Simulation summary

When Y4Pd3Al16 in P4/mmm is calculated with DFT-r2SCAN, the formation enthalpy is -0.6 eV atom⁻¹.
When CsVO3 in Pbcm is calculated with BSE on r2SCAN, the oxygen K-edge XANES linear dichroic signal is 2.33 Mb and the redshift of the first oxygen K-edge peak from the conduction band onset by the Bethe-Salpeter equation is 1.8 eV.